DFT results

α-Al2O3 (R-3c, No. 167), Ru_i defect, charge +3, spin 1/2, about C1 symmetry, nucleus: Al with 6 O at 1.85 to 1.99 Å, 3.37 Å from the atom with the most spin, the lower in isotropic coupling's size of 2 such by DD-PBE0 on HSE06 geometries → e²qQ/h of ²⁷Al 1.52 MHz, Voronoi spin population of the atom 0.003 electrons